| formula | symmetry | case | theory | remark | lowest optical phonon at the zone centre (negative if imaginary) [cm⁻¹] |
|---|---|---|---|---|---|
| Ga3P2As | P3m1 | +2.25% uniaxial strain along [0001] | DFT (LDA) | - | 64.43 |
| BAs (boron arsenide) | P63/mmc, no. 194 | [11-20] axis strained uniaxially by +3% | vdW-DF | - | 27.24 |
| Mg2CdSbCl3 | P4/mmm, no. 123 | - | PET-OMAD-S (machine-learned potential) | - | -120.0 |
| CuPt-type InGaAs2 | - | +2.4% (0001) biaxial strain, out-of-plane dimension fixed | DFT-PBE | - | 50.84 |
| monoclinic indium monoselenide | - | - | rev-vdW-DF2 | - | 51.47 |
| WGeSiO6 | P2, no. 3 | - | CHGNet 0.3.0 (machine-learned potential) | doubtful: it relaxed to a cell whose proportions differ from the given one's by over 8% | -67.87 |
| ZrAlC2 | P4/mmm, no. 123 | - | PET-OMat-S (machine-learned potential) | - | 184.4 |
| TlAlAs2 | P4/mmm, no. 123 | 3 GPa | PET-MAD-S 1.6 (machine-learned potential) | - | 40.47 |
| AgZn | P4/mmm, no. 123 | - | PET-MAD-S 1.6 (machine-learned potential) | - | 151.6 |
| cassiterite (tin dioxide) | - | +1.6% uniaxial deformation along [001], cell otherwise fixed | MACE-MPA-0 (machine-learned potential) | - | 122.0 |
| ZrTe2 (zirconium ditelluride) | P-3m1, no. 164 | -0.75% isotropic strain within the (0001) plane | DFT (LDA) | - | 103.8 |
| ZrTi2VSi4 | Pmm2, no. 25 | - | DFT-PBE | - | 84.24 |